Calculated properties

With HSE06, we obtain for LuPtI (R-3m) a calculated E_gap of 0.67 eV.